According to r2SCAN ΔSCF on r2SCAN+rVV10 geometries, an Al atom (in CH3AlCl; bonded to C and Cl, and to 2 O of the surface) of the adsorbed product of the step O-H* + AlMe2Cl → O-AlMeCl* + CH4 on hydroxylated hexagonal La2O3(0001), with 10.0 OH per nm² (coverage 0.83 per nm²) (remark: not checked against measurements; one of several forms of this termination; the surface is metastable, as it has a lower form; the product may have lower forms) has a ΔEi of the Al 2p3/2 level w.r.t. Al bonded to 2 C and Cl in gaseous AlMe2Cl of -1.99 eV.